1. triclinic Bi<sub>3</sub>Sb<sub>3</sub>S<sub>4</sub>Te<sub>5</sub> (P1), 2D form, 2 layers: SCAN (remark: doubtful) electron affinity χ 4.37 eV
2. monoclinic Sr<sub>3</sub>Pt<sub>4</sub>Ge<sub>2</sub> (C2/m), substitutional lanthanum impurity at the strontium site (12-fold site), 1 in 9: PBEsol ΔE<sub>sub</sub> -0.65 eV
3. Ni<sub>8</sub>Ga<sub>2</sub>Sb, (001)-oriented film, about 11 Å thick (on the ordered crystal's own axes): r²SCAN electronic density of states near the Fermi level (within about 0.2 eV) 0.866 states/eV per atom
4. monoclinic Ti<sub>5</sub>Sn<sub>2</sub> (C2/m), neutral titanium vacancy (site 3 of 3), 28-atom cell, Sn-rich: HSE06 (remark: doubtful: it includes the strain energy of another functional's geometry) ΔE<sub>f</sub> 1.65 eV
5. RbNiInCl6 (P312), neutral In interstitial, 27-atom cell, from the pure elements: LDA (remark: doubtful: it includes the strain energy of another functional's geometry) ΔE<sub>f</sub> 0.24 eV
6. bcc V, substitutional nickel dopant, 1 in 32: r2SCAN+rVV10 ΔE<sub>sub</sub> -0.54 eV
7. Nb5Pd4Au (P4/mmm), (101) surface, 11.1 Å film: r²SCAN average nearest-neighbour interatomic distance 2.734 Å, film thickness (nucleus to nucleus) 10.29 Å, minimum atomic pair distance r<sub>min</sub> 2.625 Å
8. orthorhombic BeZn<sub>2</sub>SSe<sub>2</sub>(100) (Imm2), 3.8 Å film: PBEsol electron affinity χ 3.01 eV